crystal & space group & system & theory & remark & result \\
\hline
TaWS4 & P-6m2, hexagonal & ε_biax = +1% in the (0001) plane, all other strains zero & DFT (PBE) & - & density of states within about 0.2 eV of the Fermi level 0.389 states/eV per atom \\
SiSn & Cm & - & DFT (PBE) & - & density of states within about 0.2 eV of the Fermi level 0.066 states/eV per atom \\
Re3B & Cmcm, orthorhombic & - & DFT-LDA & - & density of states within about 0.2 eV of the Fermi level 0.558 states/eV per atom \\
RuAl & Pm-3m, cubic & at the lattice parameters of RuSi & DFT-LDA & - & density of states within about 0.2 eV of the Fermi level 0.695 states/eV per atom; mean Fermi velocity 6.225 10⁵ m/s \\
Ir4GeSi & P-6m2 & - & DFT-LDA & - & density of states within about 0.2 eV of the Fermi level 0.517 states/eV per atom \\
HfTiN & Pmn21, orthorhombic & uniaxial [010] strain of +1.6%, laterally clamped & DFT (PBE) & - & density of states within about 0.2 eV of the Fermi level 0.481 states/eV per atom \\
HfMoCN & R3m, rhombohedral & - & PW91 & - & density of states within about 0.2 eV of the Fermi level 0.391 states/eV per atom; mean Fermi velocity 5.138 10⁵ m/s \\
Sn2CGe & Pmm2 & - & r²SCAN+rVV10 & - & density of states within about 0.2 eV of the Fermi level 0.418 states/eV per atom; mean Fermi velocity 6.448 10⁵ m/s \\
BaTl2 & P63/mmc, hexagonal & biaxial ε∥ = +1.5%, (0001) plane & DFT (PBEsol) & doubtful & density of states within about 0.2 eV of the Fermi level 0.187 states/eV per atom \\
ordered Ta0.5Nb0.5B & R-3m, rhombohedral & - & DFT (PBE) & - & density of states within about 0.2 eV of the Fermi level 0.200 states/eV per atom; mean Fermi velocity 5.901 10⁵ m/s \\
TiNbCu3 & I4mm, tetragonal & sheared by +2.25% between the [110] and [001] axes & DFT-LDA & - & density of states within about 0.2 eV of the Fermi level 0.667 states/eV per atom; largest spin moment on one atom 0.000 μB \\
PbSi3CGe3 & R3m, rhombohedral & under an applied pressure of 3 GPa & GFN1-xTB (tight binding) & - & density of states within about 0.2 eV of the Fermi level 0.220 states/eV per atom \\